{"compound": "Cs2Sc2TiSe6", "space_group": "C2/m", "method": "r2SCAN+rVV10", "centre of gravity of the occupied Se 4p states with respect to the top of the valence band [eV]": -2.27}
{"compound": "CaSnBi", "space_group": "Cmcm", "method": "r2SCAN+rVV10", "volume-normalised absorption cross-section of a small spherical particle in water over 400–700 nm [μm²/μm³]": 18, "volume-normalised absorption cross-section of a small spherical particle in water over 700–1350 nm [μm²/μm³]": 4.3}
{"compound": "Hf2Fe12P7", "space_group": "P-6", "method": "DFT-r2SCAN", "plasma energy [eV]": 1.18, "root-mean-square Fermi velocity [×10⁵ m/s]": 1.47, "ρ·λ [×10⁻¹⁶ Ω m²]": 67.4, "smallest intraband plasma frequency [eV]": 0.59, "largest principal plasma frequency [eV]": 1.87, "ρ × λ (best axis) [×10⁻¹⁶ Ω m²]": 28.3}
{"compound": "CaMgPd", "space_group": "P-62m", "method": "DFT-r2SCAN", "unscreened free-carrier plasma energy ħω_p [eV]": 4.36, "smallest principal Drude plasma energy ħω_p [eV]": 4.17, "lowest plasmon energy [eV]": 8.80, "Q_LSP (−ε′/ε″) at 633 nm": 1.6, "α_s (opaque sample) [%]": 28, "T_lum (film thickness 10 nm) [%]": 46}
{"compound": "Ba3Ce2UN6", "space_group": "C2/m", "method": "DFT-r2SCAN", "partial DOS of Ba 5d states at E_F per eV and Ba atom": 0.62, "partial DOS of Ce 5d states at E_F per eV and Ce atom": 0.15, "partial DOS of Ce 4f states at E_F per eV and Ce atom": 0.87, "partial DOS of U 6d states at E_F per eV and U atom": 0.058, "partial DOS of U 5f states at E_F per eV and U atom": 0.54, "partial DOS of N 2p states at E_F per eV and N atom": 0.015}
{"compound": "Mg3Ni4Ga", "space_group": "I4/mmm", "method": "DFT-r2SCAN", "NN Mg–Ni separation [Å]": 2.52, "NN Ni–Ga separation [Å]": 2.52}
{"compound": "Hf3CoCu2Al3", "space_group": "P-62m", "method": "DFT-r2SCAN", "bandwidth of hyperbolic dispersion [eV]": 0.00, "mean imaginary part of the interband dielectric function from 800 to 2500 nm": 34}
{"compound": "Na4Zr5O12", "space_group": "P-3m1", "method": "DFT-r2SCAN", "average electron effective mass [m0]": 0.80}
{"compound": "Mg4Pt3", "space_group": "R-3m", "method": "DFT-r2SCAN", "partial DOS of Pt 5d states at E_F per eV and Pt atom": 0.14}
{"compound": "SnON", "space_group": "C2/m", "method": "r2SCAN+rVV10", "E_f [eV per atom]": -0.84}
{"compound": "Rh2IrGe4", "space_group": "C2/m", "method": "DFT-r2SCAN", "K_0 [GPa]": 133}
{"compound": "Cr3W(PO4)6", "space_group": "P1", "method": "r2SCAN+U shifted to the HSE06 gap", "calculated offset of the absorption onset above the band gap [eV]": 0.04, "direct absorption edge (α = 10 μm⁻¹) [eV]": 2.19, "direct absorption coefficient at 589 nm [per μm]": 0.95, "photovoltaic efficiency limit of a 0.5 μm film from direct optical transitions [%]": 20.4}